Within PBEsol, Hf5InPt4 (C2/m) is found to have an atomic volume of 21 Å^3/atom.